Simulation summary

[DFT-r2SCAN] Ti2Mo3 in C2/m, (100) surface, 12.7 Å film: average nearest-neighbor distance = 2.595 Å, height difference between the highest and lowest nuclei in the film = 11.13 Å, closest atom–atom distance = 2.489 Å
[DFT-r2SCAN] Ti2Ga in Cmcm, (001) surface, 6.8 Å film: average nearest-neighbor distance = 2.711 Å, height difference between the highest and lowest nuclei in the film = 4.705 Å, closest atom–atom distance = 2.646 Å